{"formula": "amorphous SiO2 with 4.1 OH/nm²", "case": "tris(dimethylamino)silane adsorbed, 1.45 nm² of surface per supercell", "xc": "transition-state theory on optB88-vdW//r2SCAN+rVV10", "remark": "not checked against measurements; one patch of a glass that a learned potential made; the slab has a lower form", "kB T² d ln k_des/dT for molecular desorption at 250 °C [eV]": 1.40, "lg(k_des/s⁻¹), molecular desorption, T = 150 °C": 3.2, "lg(k_des/s⁻¹), molecular desorption, T = 250 °C": 6.4, "lg(k_des/s⁻¹), molecular desorption, T = 350 °C": 8.5, "lg(k_des/s⁻¹), molecular desorption, T = 450 °C": 10.0}
{"formula": "amorphous HfO2 with 6.7 OH/nm²", "case": "tetrakis(ethylmethylamido)hafnium adsorbed on a full inhibitor layer of bis(dimethylamino)dimethylsilane (bound by SiMe2(NMe2)2 + H* → SiC4H12N* + C2H7N; 1.7 per nm²), less one molecule per cell,, 1.19 nm² of surface per supercell", "xc": "transition-state theory on r2SCAN+rVV10", "remark": "not checked against measurements; crowded by its periodic images; one patch of a glass that a learned potential made; with estimated vibrations", "kB T² d ln k_des/dT for molecular desorption at 250 °C [eV]": 1.39, "log10 of the prefactor of molecular desorption in s⁻¹ at 250 °C": 20.4, "lg(k_des/s⁻¹), molecular desorption, T = 150 °C": 3.8, "lg(k_des/s⁻¹), molecular desorption, T = 250 °C": 7.0, "lg(k_des/s⁻¹), molecular desorption, T = 350 °C": 9.2}
{"formula": "amorphous Al2O3 with 7.2 OH/nm²", "case": "MoOF4 adsorbed on a full inhibitor layer of bis(dimethylamino)dimethylsilane (bound by SiMe2(NMe2)2 + H* → SiC4H12N* + C2H7N; 1.8 per nm²), 1.11 nm² of surface per supercell", "xc": "transition-state theory on HSE06-D3(BJ)//r2SCAN+rVV10", "remark": "not checked against measurements; one patch of a glass that a learned potential made; the slab has a lower form; with estimated vibrations", "kB T² d ln k_des/dT for molecular desorption at 400 °C [eV]": 1.33, "lg(k_des/s⁻¹), molecular desorption, T = 250 °C": 4.8, "lg(k_des/s⁻¹), molecular desorption, T = 400 °C": 7.7, "lg(k_des/s⁻¹), molecular desorption, T = 550 °C": 9.5}
{"formula": "amorphous Si3N4 with surface densities of 4.3 NH2 and 4.3 NH per nm²", "case": "TiCl4 adsorbed on a full inhibitor layer of acetylacetone (enol) (bound by Hacac + NH2* → C5H7O2* + NH3; 3.4 per nm²), 1.16 nm² of surface per supercell", "xc": "transition-state theory on rev-vdW-DF2//r2SCAN+rVV10", "remark": "not checked against measurements; one patch of a glass that a learned potential made; the slab has a lower form; with estimated vibrations", "kB T² d ln k_des/dT for molecular desorption at 250 °C [eV]": 0.80, "lg(k_des/s⁻¹), molecular desorption, T = 150 °C": 7.5, "lg(k_des/s⁻¹), molecular desorption, T = 250 °C": 9.3, "lg(k_des/s⁻¹), molecular desorption, T = 350 °C": 10.6}